Simulation summary

formula; space group; case; functional; remark; result
SnTiMoS6; P3m1; -; rVV10; -; calculated energy band gap 0.00 eV
TaW2; Fd-3m; -; PBEsol; -; bulk modulus B 275 GPa
Cr3Si-type Nb3Sb; -; +2% strain along [001], no Poisson relaxation; PBEsol; -; "density of states N(E) averaged over approximately EF ± 0.2 eV 0.580 states/eV per atom; energy difference ΔE with respect to the unstrained lattice 6.704 meV/atom; longitudinal stress in uniaxial tension (+) or compression (−) 6.351 GPa"
Li2MgBeN2; R3m; -; mTASK; -; CBM effective mass 0.36 m₀
Au4Ag3; Immm; -; SevenNet-l3i5 (machine-learned potential); -; bulk modulus B 117 GPa
TaCo; Pnma; -; vdW-DF-C09; doubtful: it includes the strain energy of another functional's geometry; enthalpy of formation -0.26 eV atom⁻¹
Sr3NiO4; Pm-3m; -; HSE06; not the ground state; calculated energy band gap 2.45 eV
Cs3H2F; Immm; -; HSE06; -; calculated energy band gap 3.81 eV
CsUAuSe3; Cmcm; -; HSE06; -; net magnetization 0.33 Bohr magnetons per atom
LaGaN2; P3121; -2.4% uniaxial strain along [0001]; r2SCAN; -; average volume per atom 15.0 Å³ per atom
CoGaB2O6; R-3; spins ferromagnetic; SOGGA11; -; net magnetization 0.40 Bohr magnetons per atom
ordered BaMg0.75Cd0.25; P4/mmm; -; AM05; -; enthalpy of formation -0.11 eV atom⁻¹
TaCo6Ti5; Cmmm; -; PBEsol+SOC; doubtful; net magnetization 0.36 Bohr magnetons per atom
MgNi2O3; C2/m; -; MACE-MPA-0 (machine-learned potential); -; bulk modulus B 173 GPa
Ba2PdNiSb2; P-6m2; -; PBEsol; -; average volume per atom 28.1 Å³ per atom
NiFe2Se4; C2/m; -2.25% (001) biaxial strain; HSE06; -; net magnetization 0.73 Bohr magnetons per atom